detailed balance with unit sticking on rev-vdW-DF2 gives the WOCl2 adsorbate on W(110) (remark: this method missed its lab check on binding energies; some starts fell apart, so it may be short-lived) a log10(k_des/s⁻¹) at 200 °C of -36.0, a log10(k_des/s⁻¹) at 300 °C of -26.5 and a log10(k_des/s⁻¹) at 400 °C of -19.9.

rev-vdW-DF2 gives the CHNH2* → CHNH* + H* step on the Si-terminated RhSi(011) slab (MnP prototype, axes b < a < c) (remark: this method missed its lab check; the barrier may be too low, as DFT didn't follow the whole path) a barrier height from the adsorbed reactant to the transition state of 0.76 eV.

ωB97X-D3(BJ) gives gaseous Ru(allyl)(CO)⁻ (singlet, anion of: (allyl)(carbonyl)ruthenium) (remark: a ground state's spin is unsure) a net Hirshfeld charge on the Ru atom of 0.04 e, an allyl ligand charge (Hirshfeld) of -0.59 e and a charge on the carbonyl ligand from Hirshfeld population analysis of -0.44 e.

rev-vdW-DF2 gives CH3C(C)CH adsorbed on Ru(0001) a d(C_ads–Ru_surf), shortest of 1.99 Å, a longest carbon-carbon bond length in the adsorbate of 1.50 Å and a largest C-H bond length inside the adsorbate of 1.11 Å.

rev-vdW-DF2 predicts that Cl abstraction from SiCl3N(C(CH3)(NCH3))(CH3)* by the Si-terminated IrSi(011) surface (lattice constants b < a < c) to give SiCl2N(C(CH3)(NCH3))(CH3)* and Cl* (remark: this method missed its lab check; DFT didn't follow the whole path) has an ETS relative to the gas-phase reactant of -0.95 eV.

r2SCAN ΔSCF on r2SCAN+rVV10 geometries gives a C atom (in C4F6; bonded to 2 C and F) of reacted hexafluorobutadiene (turned into C5H3F6 (with CH3 from the slab, on Si)) on α-cristobalite SiO2(101) with 4.9 Si-CH3 per nm² (coverage 0.61 per nm²) (remark: not checked against measurements; other products may be lower) a core-level C 1s binding-energy shift (relative to C bonded to 2 C and F in gaseous C4F6) of -1.58 eV, an initial-state part of the C 1s shift (relative to C bonded to 2 C and F in gaseous C4F6) of -0.62 eV and a final-state (screening) part of the C 1s shift (relative to C bonded to 2 C and F in gaseous C4F6) of -0.96 eV.

r2SCAN with HSE06 band edges predicts that H in an interstitial position in Al7BN8 (space group #8) (ordered alloy, chemical potentials referenced to the elemental phases) (remark: a lower state may be missing; not checked against measurements) has a defect formation enthalpy with the Fermi energy at midgap of -0.17 eV and a stable charge state q at midgap EF of 1 e.

r2SCAN+rVV10 gives Sb_2 on Si(111):CH3, one CH3 per outermost Si atom (most stable isomer not lying flat on the surface) a shortest Sb-Sb distance in the cluster of 2.48 Å, a minimum distance to surface H atoms of 3.32 Å, a Bader charge transfer from the cluster to the support (positive when the cluster loses electrons) of 0.01 e, a μ_spin(cluster), Hirshfeld of 0.0 Bohr magnetons and a cluster–support adhesion energy, E_adh (gas-phase cluster fixed in the adsorbed geometry as reference, positive for binding) of 0.18 eV.

HSE06 on r2SCAN geometries gives an O atom (bonded to 3 In and 1 Zn; 3.16 Å from the defect) at an O vacancy holding one H (charge +1; as H on metal; the missing O was bonded to 3 In and 1 Ga; nearest metals In at 2.2 Å, In at 2.2 Å, In at 2.3 Å, Ga at 2.4 Å and In at 3.1 Å) in a-InGaZnO (In:Ga:Zn = 4:1:1) (remark: such values missed their lab check; a learned potential made the glass) a nuclear quadrupole coupling constant C_Q of ¹⁷O of 2.98 MHz.

r2SCAN+rVV10 predicts that aniline adsorbed on bare Ni(111) (coverage 1.20 per nm², intact) has a length of the shortest adsorbate-to-surface C-Ni bond of 2.01 Å, a length of the shortest adsorbate-to-surface N-Ni bond of 2.05 Å, a largest C-C bond length change upon adsorption of 0.065 Å and a largest adsorption-induced change in C-N bond length of 0.038 Å.

r2SCAN-D4/SMD//B3LYP-D4 gives the aqueous cleavage of the Ge-H bond of Ge(OH)3-H by F⁻ (3 further explicit waters, etchant at 1 mol/L, associative path) (remark: this method missed its lab check; ωB97M-V's barriers for Ge and SiGe are far above those from measured etch rates) a Gibbs energy of activation at 25 °C taken as the largest increase from the reactants or any preceding minimum of 124.0 kJ mol⁻¹ and a decadic logarithm of the Eyring–Polanyi rate per bond in s⁻¹ at 25 °C with etchant at 1 mol dm⁻³ of -8.9.

r2SCAN with HSE06 band edges predicts that C on O's site in Dy2O3 (space group Ia-3) (remark: an unsure finite-size correction; a charge may not be stable; the host's gap may be too narrow; 4f levels left out) has a transition level ε(3+/4+) measured from the VBM of 2.41 eV and a transition level ε(3+/4+) measured down from the CBM of 3.04 eV.

ωB97M-V/SMD//B3LYP-D4 gives the first transition state in the aqueous cleavage of the Sn-O bond of Sn(OH)3-OSn(OH)2CH3 (a cluster model of a tin-oxo resist) by HCl (3 further explicit waters, etchant at 1 mol/L, its parts already together, a path on which the metal first binds the new group; at this point: Sn-Cl forms) a Wiberg bond index of the Sn–O bond to the leaving group of 0.33, an IAO net charge q(Sn) of the central atom of 1.93 e, an intrinsic atomic orbital (IAO) charge of the departing oxygen of -0.85 e and a Sn-Cl WBO (bond being formed) of 0.11.

r2SCAN predicts that an O atom (bonded to 2 In and 1 Ga at 1.93 to 2.07 Å) in a-InGaZnO (In:Ga:Zn = 2:1:1) (quenched sample no. 1, free of defects) (remark: such values missed their lab check; a learned potential made the glass) has a nuclear quadrupole coupling constant C_Q of ¹⁷O of 4.89 MHz and a quadrupolar asymmetry parameter ηQ of 0.36.

rev-vdW-DF2 on r2SCAN+rVV10 geometries gives the reaction Si-O + NH3 → Si-NH2 + H-O of one molecule with one Si-O bond in Si30C10O55H30 model of organosilicate glass (SiCOH) with a methyl-to-silicon ratio of 1:3 (a single typical 1.61 Å bond between the attacked Si (bound to 4 O) and the leaving O (bound to 2 Si, bond angle 132°)) (remark: the same calculation in r2SCAN+rVV10 missed its lab check on reaction energies; the glass is a bond-switching model) a reaction energy ΔE referenced to the isolated molecule and the bare glass, negative if favorable of 0.83 eV.

r2SCAN+rVV10 predicts that an isolated slab with 4 metal-atom layers built from bulk ferroelectric Pca21 ZrO2 in the (001) orientation (Ps along c, 1×2 surface mesh, O²⁻ added to and removed from the positive and negative faces respectively, 1 each per 53 Å² cell) (remark: not checked against measurements; it may have no barrier to the lower form; only metastable; the k-mesh can miss a band edge) has a χ (bulk CBM, P⁺ surface) of 2.67 eV and an electron affinity (EA) based on the bulk conduction band edge, on the face with negative polarisation charge of 3.54 eV.

r2SCAN+rVV10//rev-vdW-DF2 gives CCH2CH2C on O-precovered Ir(211) (3.7 O/nm²) (in-plane cell area 1.09 nm²) (remark: the same calculation in rev-vdW-DF2 missed its lab check on clean surfaces) a formation energy relative to CH4(g) and H2(g) of 3.46 eV and a change in adsorption energy relative to the clean surface (positive = weaker binding) of 0.72 eV.

r2SCAN+rVV10 predicts that the reaction C5HF6O2* + H* → Hhfac at a full inhibitor layer of hexafluoroacetylacetone (enol) (bound by Hhfac + OH* → C5HO2F6* + H2O; 2.5 per nm²) on OH-terminated amorphous HfO2 (6.7 OH nm⁻²) (A = 1.19 nm² per cell) (remark: one patch of a glass that a learned potential made) has a dTS(H–O) of the bond formed in the reaction of 1.00 Å, an O–H separation at the saddle point for the bond that breaks of 2.18 Å, a smallest of the 3 scissile oxygen–hafnium bond distances at the transition state of 2.42 Å, a longest oxygen–hafnium distance in the transition state among the 3 such bonds broken in the reaction of 3.20 Å, a lower bound on the imaginary frequency of the transition state of 288 1/cm and a zero-point vibrational energy correction to the reaction barrier of -0.04 eV.

r2SCAN+rVV10//rev-vdW-DF2 gives Ta((CH3)3CN)(N(CH3)2)3(NH2) adsorbed on N-terminated ε-TaN(10-11) (remark: the same calculation in rev-vdW-DF2 missed its lab check) an energy of formation from Ta(s), CH4(g), NH3(g) and H2(g) of 3.33 eV.

r2SCAN ΔSCF on r2SCAN+rVV10 geometries predicts that a surface Ti atom (bonded to 7 Si, and to Ga of the adsorbate; level with the adsorbate-free surface's top heavy atom) beside reacted GaEt3 (split into C4H10Ga (on Si and Ti) and C2H5 (on Si and Ti)) on pristine (001) facet of C54-type TiSi2 (coverage 0.64 × 10¹⁴ cm⁻²) (remark: its lab check passed, but had no case like this; the thin slab distorts; the surface is metastable, as it has a lower form; other products may be lower) has a XPS chemical shift of Ti 2p3/2 from the substrate component of 0.61 eV, a Ti 2p3/2 core-level shift excluding final-state screening, relative to the same line of the substrate of 1.03 eV and a Ti 2p3/2 final-state shift vs. the substrate line of -0.42 eV.

r2SCAN-D4//PBE0-D3(BJ) predicts that the gas-phase reaction TeH(tBu) → Te + isobutane (remark: not checked against measurements; spin-orbit coupling is treated only roughly) has a reaction enthalpy ΔHr at T = 298 K of 74.5 kJ mol⁻¹.

harmonic transition-state theory on r2SCAN+rVV10//rev-vdW-DF2 gives the reaction P2* → 2 P* on Al-terminated Al3Ta(110) (remark: the same calculation in rev-vdW-DF2 missed its lab check on barriers; the barrier may be too low, as DFT didn't follow the whole path) a log₁₀ of the forward rate constant kf (s⁻¹) at 200 °C of -1.1, a log₁₀ of the forward rate constant kf (s⁻¹) at 300 °C of 1.4, a log₁₀ of the forward rate constant kf (s⁻¹) at 400 °C of 3.2 and a log10 kb (s⁻¹ per site, unit coverages) at 300 °C of 4.7.

optB86b-vdW on r2SCAN geometries gives Si on Nb's site in NbN (space group P-6m2) (remark: not checked against measurements) a solution energy of Si relative to bulk Si and bulk Nb of 4.07 eV.

ωB97M-V//ωB97X-D3(BJ) gives the gas-phase dissociation CF3CF2CH3⁻ (much stretched) → C2F5 + CH3⁻ (parent molecule: 1,1,1,2,2-pentafluoropropane) (remark: not checked against measurements; the ion is at best metastable) a D(0 K) of 3.31 eV.